Computed values

- Ga4BAs3Sb2 in R3m, rhombohedral, neutral As monovacancy (site 1 of 3), 40-atom cell, from the pure elements: BEEF-vdW (remark: doubtful: it includes the strain energy of another functional's geometry) formation energy 1.28 eV
- Si3CGe2 in Imm2, neutral C vacancy, 30-atom cell, from the pure elements: DFT (PBEsol) formation energy 0.49 eV
- Nb10Ga3Sn3 in P1, triclinic, neutral Nb monovacancy (site 5 of 6), 32-atom cell, from the pure elements: DFT (PBEsol) formation energy 1.95 eV
- La2Pt3AgSn4 in P-4m2, tetragonal, neutral Pt monovacancy (5-fold site), 30-atom cell, from the pure elements: r2SCAN meta-GGA formation energy 2.03 eV
- BaPtZn in P63/mmc, hexagonal, neutral Zn antisite on the Pt site, 36-atom cell, from the pure elements: PET-OMAD-S (machine-learned potential) formation energy 1.31 eV
- LaCoN3 in P-1, neutral N vacancy (4-fold site), 30-atom cell, from the pure elements: r2SCAN meta-GGA formation energy 1.47 eV
- Cd4SnSe5 in C2/m, monoclinic, neutral Sn antisite on the Se site (site 1 of 3), 30-atom cell, from the pure elements: r2SCAN meta-GGA formation energy 2.07 eV
- In4N3As in P3m1, trigonal, neutral In monovacancy (site 3 of 4), 32-atom cell, from the pure elements: MS-B86bl (remark: doubtful) formation energy -0.20 eV
- Al7P4As2Sb in R3m, rhombohedral, neutral P monovacancy (site 3 of 4), 56-atom cell, from the pure elements: PET-OMat-S (machine-learned potential) formation energy 3.90 eV
- BaSnO3 in R-3, rhombohedral, neutral Ba monovacancy, 40-atom cell, from the pure elements: HSE06 hybrid DFT (remark: doubtful: it includes the strain energy of another functional's geometry) formation energy 8.63 eV
- Mg2ScTi3S8 in R-3m, rhombohedral, neutral Ti monovacancy, 28-atom cell, from the pure elements: HSE06 hybrid DFT (remark: doubtful: it includes the strain energy of another functional's geometry) formation energy 3.14 eV
- InGa3Sb4 in Pmm2, orthorhombic, neutral Sb monovacancy (next to 4 Ga), 32-atom cell, from the pure elements: r2SCAN+rVV10+SOC (remark: doubtful: it includes the strain energy of another functional's geometry) formation energy 3.68 eV
- Ta4AuC2P in P-6m2, hexagonal, neutral Au monovacancy, 32-atom cell, from the pure elements: PET-OMAD-S (machine-learned potential) formation energy 2.20 eV
- WRh7 in Fm-3m, cubic, neutral W antisite on the Rh site (next to 12 Rh), 32-atom cell, Rh-rich: DFT (PBEsol) (remark: doubtful) formation energy -0.15 eV
- Ga5AlP6 in Pmm2, orthorhombic, neutral P monovacancy (site 3 of 4), 24-atom cell, from the pure elements: optB86b-vdW (remark: doubtful: it includes the strain energy of another functional's geometry) formation energy 3.28 eV
- La2Co2Si in R-3m, rhombohedral, neutral native La interstitial, 35-atom cell, from the pure elements: r2SCAN meta-GGA formation energy 1.01 eV
- La2Ag4ZnAl3 in C222, orthorhombic, neutral La antisite on the Al site (5-fold site), 30-atom cell, from the pure elements: vdW-DF2 (remark: doubtful: it includes the strain energy of another functional's geometry) formation energy 2.80 eV
- Zr5Ge3N in P63/mcm, hexagonal, neutral Zr antisite on the Ge site, 36-atom cell, from the pure elements: r2SCAN+SOC (remark: doubtful: it includes the strain energy of another functional's geometry) formation energy 3.72 eV
- YSc3In2N6 in P-3m1, trigonal, neutral H in an interstitial position, 36-atom cell, from the pure elements: PET-OMat-S (machine-learned potential) formation energy 0.95 eV
- Zr2Ti3Al in P-62c, neutral Ti-on-Zr antisite, 36-atom cell, from the pure elements: PET-OMat-S (machine-learned potential) formation energy 0.14 eV
- NbCrN in P4/nmm, tetragonal, neutral N monovacancy, 24-atom cell, from the pure elements: HSE06 hybrid DFT (remark: doubtful: it includes the strain energy of another functional's geometry) formation energy 2.84 eV
- Ca2LaGa6 in P-31m, trigonal, neutral Ca monovacancy, 54-atom cell, from the pure elements: HSE06 hybrid DFT (remark: doubtful: it includes the strain energy of another functional's geometry) formation energy 3.32 eV
- TaNbRu4Co2 in Pmm2, orthorhombic, neutral Ru monovacancy (site 3 of 4), 32-atom cell, from the pure elements: DFT (PBEsol) formation energy 2.50 eV
- Ti8Ru3Pd in P4/mmm, tetragonal, neutral Ru monovacancy (site 2 of 2), 48-atom cell, from the pure elements: r2SCAN meta-GGA formation energy 2.88 eV
- Hf6C3N2O in P-1, triclinic, neutral Hf monovacancy (next to 3 C and 3 N), 36-atom cell, from the pure elements: BEEF-vdW (remark: doubtful: it includes the strain energy of another functional's geometry) formation energy 4.24 eV
- In3Ga3Al2As8 in R3m, rhombohedral, neutral In antisite on the Ga site (site 1 of 3), 64-atom cell, from the pure elements: HSE06 hybrid DFT (remark: doubtful: it includes the strain energy of another functional's geometry) formation energy 0.22 eV
- Ca3Ir2Ga in R-3c, rhombohedral, neutral Ir monovacancy, 24-atom cell, from the pure elements: r2SCAN+SOC (remark: doubtful: it includes the strain energy of another functional's geometry) formation energy 1.41 eV
- Sn2Si2CGe3 in Cmm2, neutral C vacancy (next to 4 Sn), 32-atom cell, from the pure elements: r2SCAN meta-GGA formation energy -0.85 eV
- TlCuF3 in I4/mcm, tetragonal, neutral Cu monovacancy, 30-atom cell, from the pure elements: PET-MAD-S 1.6 (machine-learned potential) formation energy 2.03 eV
- PdSn2 in Fm-3m, neutral O interstitial, 24-atom cell, Pd-rich: MACE-MPA-0 (machine-learned potential) formation energy -0.83 eV
- TiTa5Pt2 in P-4m2, tetragonal, neutral Ta monovacancy (next to 2 Ti), 32-atom cell, from the pure elements: DFT (PBEsol) formation energy 2.85 eV
- K2Li2SSe in P4mm, neutral S-on-Se antisite, 24-atom cell, from the pure elements: HSE06 hybrid DFT (remark: doubtful: it includes the strain energy of another functional's geometry) formation energy -0.02 eV